{"formula": "G-type Nd2Si2O7", "sg": "P21/c", "case": "(102) surface", "xc": "DFT (r2SCAN)", "surface energy [J/m²]": 1.09}
{"formula": "Mo₂Tc", "sg": "No. 139", "case": "(001)-oriented surface", "xc": "r2SCAN+rVV10", "surface energy [J/m²]": 3.38}